DFT results

B2 HfRu (No. 221) | DFT-PBEsol | N(E) within ~0.2 eV of E_F 0.216 states/eV per atom | directionally averaged bare plasma frequency 4.411 eV | ρ_0λ averaged over transport directions 20.78 10⁻¹⁶ Ω m²
hcp Mg (P63/mmc), at 4 GPa | RPBE | N(E) within ~0.2 eV of E_F 0.379 states/eV per atom | mean Fermi velocity ⟨v_F⟩ 9.816 10⁵ m/s | directionally averaged bare plasma frequency 7.497 eV | in-plane Drude plasma frequency 7.281 eV | Drude plasma energy ħω_p along the c axis 7.911 eV | ρ_0λ averaged over transport directions 10.01 10⁻¹⁶ Ω m²